Calculated properties

## substitutional Ru_Si at the coincidence-site interface of C54-structure TiSi₂(001) with bcc-Ta(110), substituting on the most compressed Si site, one solute atom per 1.18 nm², matched at 6:15 surface cells, rotated by 10.7°, Ta strained by 1.6% and 0.2%, with a the shortest axis and c the longest
r2SCAN results
remark: not checked against measurements; an idealized interface, with no sites tried inside the Ta
segregation energy from a substitutional site in bulk TiSi2 (negative if bound): -1.61 eV

## Zr on the Ti site at the (113) twin boundary in C54 TiSi₂, one solute atom per 0.72 nm², substituted for Ti lying 0.5 Å from the boundary plane, a and c taken as the shortest and longest axes
r2SCAN results
remark: not checked against measurements
segregation energy from a substitutional site in bulk TiSi2 (negative if bound): -0.44 eV